La₂ScAlO₆ (space group #225) was studied in DFT-PBEsol, where its energy of formation equals -3.5 eV/atom.

NiAs-type manganese arsenide was studied in MACE-MPA-0 (machine-learned potential), where its energy of formation equals -0.3 eV/atom. Measurements on it find a formation enthalpy of -0.295 eV/atom (298.15 K).

Within DFT-PBEsol, ordered Cd₀.₄Hg₀.₆Se₀.₆Te₀.₄ (space group #160) is found to have an energy of formation of -0.3 eV/atom.

Sn₃Ta₃C₄Ge₂ (space group #156) was studied in DFT (LDA), where its energy of formation equals 0.6 eV/atom.

BiAlO₃ (space group #167) was studied in PW91, where its energy of formation equals -2.1 eV/atom.

ScYGa2N4 (space group Pm) was studied in PET-OMat-S (machine-learned potential), where its energy of formation equals -1.0 eV/atom.

Within optB88-vdW, CaHgBiF (space group P4/nmm) is found to have an energy of formation of -1.8 eV/atom.

Pb₃GeO₄ (space group #8) was studied in DFT-PBEsol (remark: doubtful: it includes the strain energy of another functional's geometry), where its energy of formation equals -1.1 eV/atom.